Simulation summary

We ran AM05 on Be in P6_3/mmc, no. 194 (biaxially strained by -0.8% in the (0001) plane) (remark: doubtful) and found that its frequency of the lowest Γ-point optical mode (negative values denote imaginary frequencies) is 494.9 cm-1.